Calculated properties

| Crystal | Space group | Functional | Work function [eV] |
|---|---|---|---|
| (113) Sc₃Zn₂Al₆Ge surface | Pmmm | GGA-PBEsol | 4.24 |